First-principles data

## NaSrI3 (R-3, no. 148)
HSE06 results
calculated VBM–CBM gap: 4.9 eV

## (105)-oriented YMn2Si2 surface (I4/mmm, no. 139)
r2SCAN results
work function φ: 3.6 eV

## TiVNi4Zn2Sb4 (P-42m)
r2SCAN results
E_form: -0.4 eV per atom

## Au2TiSi (Cmcm, no. 63)
r2SCAN results
E_form: -0.4 eV per atom

## V2AuGe (P4/mmm, no. 123)
r2SCAN results
net spin moment: 0.0 μB/atom

## K21Sm5Th3Sb16 (R3, no. 146)
r2SCAN+rVV10 results
remark: 4f moments left out
net spin moment: 0.0 μB/atom

## Mg3Pd5Ti3O19 (P-1, no. 2)
r2SCAN+U results
calculated density: 5.22 g cm⁻³
decomposition energy (negative if stable): 30 meV/atom

## Sr5O3 (P4/nmm)
r2SCAN results
E_form: -2.1 eV per atom